Calculated properties

formula & symmetry & system & method & result \\
\hline
RuCu$_{5}$ & Cmmm & - & r2SCAN+rVV10 & volume 11.8 Å³ per atom \\
Si$_{3}$CGe$_{2}$ & I$\bar{4}$m2 & ε = -3.6% along [110], all other strain components zero & BLYP & calculated band gap 0.00 eV \\